r2SCAN+U run on LiFeP3O9 (P2_12_12_1) finished: mean atoms-in-molecules (AIM) charge on Li = 0.92 e, mean atoms-in-molecules (AIM) charge on Fe = 1.58 e, mean atoms-in-molecules (AIM) charge on P = 3.88 e, mean atoms-in-molecules (AIM) charge on O = -1.57 e
r2SCAN+rVV10 run on NiIn2SnTe (P4/mmm) finished: average volume per atom = 24.6 Å³/atom
r2SCAN meta-GGA run on Na2Nb2(P2O7)3 (P6_3/m) finished: electron effective mass in the ab plane = 2.1 m_0, electron effective mass along c = 3.2 m_0
r2SCAN meta-GGA run on ordered Mg0.25Zn0.75O (Cm) finished: C44 = 43.0 GPa, C55 = 46.8 GPa, C66 = 41.8 GPa, C15 = 2.4 GPa, C25 = -5.6 GPa, C35 = -3.8 GPa